DFT results

compound; symmetry; system; theory; remark; result
Ti3Ge; P42/n; -; r²SCAN; -; "density 5.33 g/cm³; energy above competing phases 6 meV/atom; cohesive energy 4.98 eV/atom; states at Fermi level 0.62 per eV per atom"
CrBO3; R-3c; -; r²SCAN; -; "density 4.26 g/cm³; energy above competing phases -35 meV/atom; cohesive energy 6.16 eV/atom"
MnFe5Co6; Immm; -; r²SCAN, from the Fermi surface; -; mean plasma frequency 5.71 eV
Sr23ZnZr4O32; Cm; (110) surface; r²SCAN; -; surface energy 0.62 J/m²
Bi12In19ReO48; C2; -; r²SCANh; the magnetic order is undecided; "largest atomic moment 0.79 μB; magnetisation 0.02 T"
Ba25SnF54; P1; -; r²SCAN; -; formation energy -4.07 eV per atom
Na4RuH6; P4/mnc; face: (0 0 1); r²SCAN; -; "mean surface energy of the equilibrium shape 0.52 J/m²; share of the equilibrium shape on its main form of face 73 %; flatness of the equilibrium shape 1.06; elongation of the equilibrium shape 1; sphericity of the equilibrium shape 0.91; formation energy of a 5 nm particle -0.279 eV per atom"
Hf2(CN2)N2; P-3m1; (10-11) surface; r²SCAN; -; ionization energy 5.74 eV
(210)-oriented MgMnHfO4 surface; P4122; -; r²SCAN+U; -; surface energy 1.49 J/m²
LiPt2Cu3; Pmmm; -; r²SCAN; -; volume 12.8 Å³ per atom
(110)-oriented In2V2O7 surface; Fd-3m; -; r²SCAN; -; surface energy 1.00 J/m²
Cd2Au2O7; Imma; -; r²SCAN; -; magnetic moment 0.00 μB per atom